DFT results

r²SCAN run on In7IrVO8 [F-43m], Mössbauer signal from 193Ir nuclei finished: electric quadrupole splitting at the iridium nucleus = 0.49 mm/s, V_zz at the Ir nucleus = 3.17 ×10²¹ V/m², iridium electric field gradient (EFG) asymmetry parameter = 0.01
r²SCAN run on SrIrPdAl2 [P4/nmm], Mössbauer signal from 193Ir nuclei finished: electric quadrupole splitting at the iridium nucleus = -1.72 mm/s, V_zz at the Ir nucleus = -11.2 ×10²¹ V/m², iridium electric field gradient (EFG) asymmetry parameter = 0.00
r²SCAN run on Zr3IrS [Cmcm], 193Ir Mössbauer spectrum finished: electric quadrupole splitting at the iridium nucleus = 5.23 mm/s, V_zz at the Ir nucleus = 31.8 ×10²¹ V/m², iridium electric field gradient (EFG) asymmetry parameter = 0.65
r2SCAN+rVV10 run on BaAu2SnBi [I-4m2], 197Au Mössbauer spectrum finished: electric quadrupole splitting at the gold nucleus = -1.59 mm/s, V_zz at the Au nucleus = -15.0 ×10²¹ V/m², gold electric field gradient (EFG) asymmetry parameter = 0.02
r²SCAN run on Co5Ir [Cmmm], Mössbauer signal from 193Ir nuclei finished: electric quadrupole splitting at the iridium nucleus = 0.22 mm/s, V_zz at the Ir nucleus = 1.36 ×10²¹ V/m², iridium electric field gradient (EFG) asymmetry parameter = 0.48
r²SCAN run on ScPd3Au2 [Cmmm], Mössbauer signal from 197Au nuclei finished: electric quadrupole splitting at the gold nucleus = -1.27 mm/s, V_zz at the Au nucleus = -11.6 ×10²¹ V/m², gold electric field gradient (EFG) asymmetry parameter = 0.40
r²SCAN run on VPd4Au [Pmmm], Mössbauer signal from 197Au nuclei finished: electric quadrupole splitting at the gold nucleus = -0.23 mm/s, V_zz at the Au nucleus = -2.07 ×10²¹ V/m², gold electric field gradient (EFG) asymmetry parameter = 0.62
r²SCAN run on BaMgAu2 [R-3m], Mössbauer signal from 197Au nuclei finished: electric quadrupole splitting at the gold nucleus = 2.21 mm/s, V_zz at the Au nucleus = 20.8 ×10²¹ V/m², gold electric field gradient (EFG) asymmetry parameter = 0.00
r²SCAN run on BaAuAl2 [R-3m], Mössbauer signal from 197Au nuclei finished: electric quadrupole splitting at the gold nucleus = 2.09 mm/s, V_zz at the Au nucleus = 19.7 ×10²¹ V/m², gold electric field gradient (EFG) asymmetry parameter = 0.00
r²SCAN run on Sc5Pd4Au [P4/mmm], Mössbauer signal from 197Au nuclei finished: electric quadrupole splitting at the gold nucleus = -0.14 mm/s, V_zz at the Au nucleus = -1.31 ×10²¹ V/m², gold electric field gradient (EFG) asymmetry parameter = 0.00
r²SCAN run on HfFeIrSn [F-43m], Mössbauer signal from 193Ir nuclei finished: electric quadrupole splitting at the iridium nucleus = -0.13 mm/s, V_zz at the Ir nucleus = -0.86 ×10²¹ V/m², iridium electric field gradient (EFG) asymmetry parameter = 0.00
r²SCAN run on V3RhAu [I4mm], Mössbauer signal from 197Au nuclei finished: electric quadrupole splitting at the gold nucleus = -1.67 mm/s, V_zz at the Au nucleus = -15.7 ×10²¹ V/m², gold electric field gradient (EFG) asymmetry parameter = 0.01
r²SCAN run on LaIr4In [F-43m], Mössbauer signal from 193Ir nuclei finished: electric quadrupole splitting at the iridium nucleus = -3.04 mm/s, V_zz at the Ir nucleus = -19.7 ×10²¹ V/m², iridium electric field gradient (EFG) asymmetry parameter = 0.00
r²SCAN run on CaAgAu2Zn2 [P-3m1], Mössbauer signal from 197Au nuclei finished: electric quadrupole splitting at the gold nucleus = 1.95 mm/s, V_zz at the Au nucleus = 18.4 ×10²¹ V/m², gold electric field gradient (EFG) asymmetry parameter = 0.00
r²SCAN run on RhIrAl2 [P4/mmm], Mössbauer signal from 193Ir nuclei finished: electric quadrupole splitting at the iridium nucleus = 0.45 mm/s, V_zz at the Ir nucleus = 2.90 ×10²¹ V/m², iridium electric field gradient (EFG) asymmetry parameter = 0.00
r²SCAN run on LaYIr2P2O2 [P4mm], Mössbauer signal from 193Ir nuclei finished: electric quadrupole splitting at the iridium nucleus = 0.27 mm/s, V_zz at the Ir nucleus = 1.73 ×10²¹ V/m², iridium electric field gradient (EFG) asymmetry parameter = 0.11